Calculated properties

| compound | symmetry | system | theory | remark | result |
|---|---|---|---|---|---|
| VRhSb | F-43m | neutral Sb-on-Rh antisite, 24-atom cell | r²SCAN+rVV10 | - | mean density of states in a window of roughly ±0.4 eV centred on EF 0.618 states/eV per atom; spin polarization near the Fermi level 84.59 %; total spin magnetic moment of the cell 13.98 μB; maximum local spin moment 1.936 μB |
| Ba3ZrRu2O9 | P6_3/mmc | P(O) (next to 2 Ru), 1 in 18 | r2SCAN | - | mean density of states in a window of roughly ±0.4 eV centred on EF 0.400 states/eV per atom |
| La2RhNi8Al | Cmmm | - | LDA | - | mean density of states in a window of roughly ±0.4 eV centred on EF 1.039 states/eV per atom |
| Ga4N2AsSb | P-4m2 | Te substituting for Sb, 1 in 4 | rev-vdW-DF2 | doubtful | mean density of states in a window of roughly ±0.4 eV centred on EF 0.192 states/eV per atom |
| Y2Pt3PdGe4 | C222 | Cu(Pt) (4-fold site), 1 in 9 | PBEsol | - | mean density of states in a window of roughly ±0.4 eV centred on EF 0.454 states/eV per atom |
| Ag3Cu3Al | R3m | Pd(Ag) (site 3 of 3), 1 in 12 | PBEsol | - | mean density of states in a window of roughly ±0.4 eV centred on EF 0.289 states/eV per atom |
| TaWN2 | Cmc2_1 | Sb(Ta), 1 in 8 | HSE06 | - | mean density of states in a window of roughly ±0.4 eV centred on EF 0.297 states/eV per atom |
| PtPd5As | P4/mmm | - | optB86b-vdW | - | mean density of states in a window of roughly ±0.4 eV centred on EF 0.863 states/eV per atom |
| Ta2NbWSi8 | P2/m | vanadium on the Ta site (site 2 of 2), 1 in 8 | r2SCAN | - | mean density of states in a window of roughly ±0.4 eV centred on EF 0.234 states/eV per atom |
| ordered AgSbSe0.5S2.5 | Cm | - | AM05 | - | mean density of states in a window of roughly ±0.4 eV centred on EF 0.421 states/eV per atom; ΔE_mix vs. C2/m AgSbSe3 and C2/m AgSbS3 11.56 meV atom⁻¹ |
| Pt2CuAl | P4/mmm | Sc substituting for Cu, 1 in 8 | PBEsol | - | mean density of states in a window of roughly ±0.4 eV centred on EF 0.258 states/eV per atom |
| Hf3Co4Si4 | Immm | neutral Co(Si) (6-fold site), 33-atom cell | HSE06 | - | mean density of states in a window of roughly ±0.4 eV centred on EF 0.418 states/eV per atom |
| Bi3SeS3 | P21/m | P substituting for Se, 1 in 4 | r2SCAN | - | mean density of states in a window of roughly ±0.4 eV centred on EF 0.267 states/eV per atom |
| WRu2Zn | Fm-3m | neutral V(W), 32-atom cell | HSE12s | - | mean density of states in a window of roughly ±0.4 eV centred on EF 0.346 states/eV per atom |
| ScZrBi | I4/mmm | neutral V(Sc), 30-atom cell | PBEsol | - | mean density of states in a window of roughly ±0.4 eV centred on EF 0.933 states/eV per atom |
| Hf5Si3 | P6_3/mcm | Ti(Si), 1 in 12 | HSE06 | - | mean density of states in a window of roughly ±0.4 eV centred on EF 0.424 states/eV per atom |